Simulation summary

crystal; case; functional; remark; net spin on all the Hf atoms [electrons]; net spin on all the La atoms [electrons]; net spin on all the N atoms [electrons]; net spin on all the O atoms [electrons]
m-hafnia; N dopant on an O site adjacent to a La dopant on a Hf site (NO–LaHf), charge -1, spin 1/2, on the O site with 4 Hf at a mean 2.20 Å, about C1 symmetry; r²SCAN on HSE06 geometries; this charge is never the stable one; -0.01; 0.05; 0.78; 0.17